Computed values

Fr2PIBr4 (#107) was studied in PBE0, where its G_VRH equals 4.53 GPa, its VRH Young's modulus equals 11.46 GPa, its c11 equals 14.00 GPa, its c12 equals 4.34 GPa, its c13 equals 5.99 GPa and its c33 equals 12.76 GPa.
Within r2SCAN, Pb2AlNbO6 (#87) (remark: doubtful) is found to have a mh* (harmonic average over directions) of 0.454 m0.